DFT results

| Formula | Case | Theory | Remark | Minimum bond distance r_min(Ga–O) [angstrom] | Maximum Ga–O bond length [angstrom] | Surface–adsorbate Ga–Cl bond length [angstrom] |
|---|---|---|---|---|---|---|
| clean β-Ga2O3(010) surface | surface Ga atom (bonded to 3 O, and to Cl of the adsorbate; 0.1 Å below the adsorbate-free surface's top heavy atom) beside reacted Cl2 (split into Cl (on O) and Cl (on Ga)), coverage 0.73 per nm² | r2SCAN+rVV10 | the surface is metastable, as it has a lower form; other products may be lower | 1.75 | 1.87 | 2.43 |